DFT results

Q: What does r2SCAN+rVV10 give for a C atom (in C3H9AlNO; bonded to H, O and 2 C) of the adsorbed product of the step O-AlMe(OiPr)* + NH3 → O-Al(NH2)(OiPr)* + CH4 (earlier: AlMe2(OiPr) monomer binds at O-H and loses Me as CH4) on hydroxylated α-cristobalite SiO₂(101) (single silanols, 4.9 OH/nm²) (θ = 0.61 nm⁻²) (remark: the product may have lower forms)?
A: The d(C–H) is 1.10 Å, the d(C–O) is 1.42 Å, the C–C bond length is 1.52 Å and the height along the surface normal, measured from the adsorbate-free slab's topmost heavy atom is 2.3 Å.